NaNbBr3Cl5 (No. 1) by r2SCAN, of the electrons alone → birefringence δ 0.461, RI 2.010
sulvanite-type Cu3TaS4 by PBEsol, Reuss's bound at 300 K → PBEsol-calculated K_Reuss at room temperature 43 GPa
Na3V5O14 (No. 157) by HSE06 → calculated direct gap E_g^dir 3.70 eV
BeS (No. 136) by HSE06 → cell volume per atom 15 Å³ per atom
Ba3Mg3CuHg2 (P-62m) by PBEsol → fully quasi-harmonic average linear thermal expansivity at room temperature using the PBEsol functional 28.5 ppm/°C, fraction of the positive contribution to thermal expansion canceled by modes with negative Grüneisen parameters at room temperature (PBEsol) 1 %
Ta2MoH2 (No. 44) by r²SCAN → formation enthalpy -0.2 eV per atom
AgSn3SbTe5 (No. 160) by r2SCAN+rVV10 → density 6.71 g/cm3, energy relative to competing phases 17 meV per atom, E_coh 3.09 eV per atom
KNaLuF5 (P-1) by r2SCAN, of the electrons alone, at long wavelengths → birefringence δ 0.022, RI 1.438
C4H3ON (P-1) by the Bethe-Salpeter equation (on r2SCAN's bands) → lowest singlet exciton binding energy from the Bethe–Salpeter equation 1.097 eV, E(first bright exciton) − E(S_1) 142 meV, energy of the first non-dark singlet exciton relative to the lowest singlet 0.000 meV, first bright exciton's total oscillator strength 5.33 per nm³, oscillator strength of the first bright exciton along its strongest polarization direction 16.0 per nm³, E(S_1) − E(T_1) 458.7 meV
Ba3TiS4F2 (No. 2) by r²SCAN → density 3.84 g/cm3, energy relative to competing phases 57 meV per atom, E_coh 5.12 eV per atom
Sr2NH (No. 166) by r²SCAN → magnetic moment per atom 0.0 μB/atom
AcTeSe (P4/nmm) by LDA → formation enthalpy -1.7 eV per atom
CaCu2Ge2 (I4/mmm) by r2SCAN, from the optical spectrum → conduction-electron plasma energy 5.99 eV
Rb3CrN3 (No. 12), temperature: 300 by r²SCAN → 4-phonon to total scattering rate ratio for heat-carrying modes (phonon BTE, r2SCAN, 300 K) 15 %, cutoff MFP giving half of the total lattice thermal conductivity at room temperature by the BTE with the r2SCAN meta-GGA 9.3 nm
TaI2Cl2 (No. 71) by r2SCAN+rVV10 → calculated Kane energy parameter of the lowest vertical band-to-band transition 0.04 eV
HgInF4 (No. 2) by r²SCAN → cell volume per atom 18 Å³ per atom
BaCd3O4 (No. 121) by HSE06 → calculated band gap E_g 1.5 eV
HfSnO4 (Cmmm) by DD-r2SCANH with spin-orbit coupling → calculated band gap E_g 5.3 eV
Na4Mo3O10Cl2 (No. 42) by r²SCAN → formation enthalpy -2.1 eV per atom
LiTmSn2 (Cmcm) by r²SCAN (remark: 4f moments left out) → magnetic moment per atom 0.0 μB/atom
CaSiI4 (No. 11) by r2SCAN+rVV10 (remark: or more) → heaviest principal electron mass 50 m0
La4(BH4)2(BO3)3(OH) (C2) by HSE06 → calculated band gap E_g 5.6 eV
KBeB3N4 (No. 51), temperature: 300 by Boltzmann equation in PBEsol → directionally averaged lattice thermal conductivity κ_l at room temperature from the phonon BTE with PBEsol force constants 21.23 W/(m·K), lattice thermal conductivity along the least conductive direction at room temperature (BTE, PBEsol) 2.10 W/(m·K), ratio of highest to lowest directional lattice thermal conductivity at room temperature from the Boltzmann transport equation with PBEsol 14.9, mean frequency-normalised phonon broadening at room temperature from Boltzmann transport with the PBEsol functional 3.9 %, ratio of off-diagonal to total phonon thermal conductivity at room temperature in a PBEsol BTE calculation 1 %
Li8ZrO6 (No. 148) by r²SCAN → calculated direct gap E_g^dir 5.78 eV
Th2Cd17 (R-3m) by r²SCAN → density 9.30 g/cm3, energy relative to competing phases 19 meV per atom, E_coh 1.69 eV per atom, DOS at the Fermi level 0.27 per eV per atom
CaLaN2H (R3m) by r²SCAN → high-frequency relative permittivity 6.29
ordered Ba0.75Sr0.25O (No. 47) by r²SCAN → cell volume per atom 20 Å³ per atom
MgB2S4 (No. 82) by r²SCAN → high-frequency relative permittivity 5.38, lowest zone-centre optical mode frequency 159 1/cm, highest Γ-point phonon frequency including LO–TO splitting 736 1/cm, average frequency of the IR-active modes 218 1/cm
Na2SrSbH (No. 131) by r2SCAN+rVV10 → formation enthalpy -0.7 eV per atom
PbIBr (Pnma) by r2SCAN, of the electrons alone, at long wavelengths → birefringence δ 0.207, RI 2.540
Ta3Au7Cd6 (No. 123), spin-unpolarized by r2SCAN+rVV10 → density 14.75 g/cm3, E_coh 3.91 eV per atom, DOS at the Fermi level 0.326 per eV per atom
Gd2Mo2C3 (C2/m) by r²SCAN → formation enthalpy -0.4 eV per atom